According to r²SCAN, Hf3TaC4 (Pm-3m) has a Poisson's ratio (Hill average) of 0.194, a longitudinal speed of sound in a polycrystal of 6.524 km/s, a transverse speed of sound in a polycrystal of 4.019 km/s and an elastic Debye temperature of 576.0 K.
According to r²SCAN, Cs2 Hg1 Se2 (C2/m, no. 12) ((001) plane strained biaxially by +2.4%, remaining dimensions unchanged) has a mean electron effective mass of 0.41 m_e.
According to SevenNet-0 (machine-learned potential), PbHfSe3 (Pm-3m) has a bulk modulus of 75 GPa.
According to GGA-PBEsol, Rh3 Ta2 Y2 (R3̄m, no. 166) has a density of states within about 0.2 eV of the Fermi level of 0.833 states/eV per atom.